Calculated properties

With optB88-vdW, we obtain for Mg4Ge2SnSiN8 in P1 an alloy formation enthalpy from the Pc parent compounds Mg2GeSiN4 and Mg2GeSnN4 of 0.789 meV/atom.